Calculated properties

Task: estimate the PET-OMAD-S (machine-learned potential) result for SbSe₂ (P3̄m1) (remark: doubtful: it includes the strain energy of another functional's geometry).
Answer: energy of formation -0.16 eV/atom

Q: What does DFT (r2SCAN) give for SrAg₃Al₂ (P6/mmm) (ε = +3% along [0001], all other strain components zero)?
A: The mean distance to the nearest neighbour is 2.858 Å, the shortest distance from Ag to its first shell of neighbours is 2.761 Å and the longest distance from Ag to its first shell of neighbours is 2.896 Å.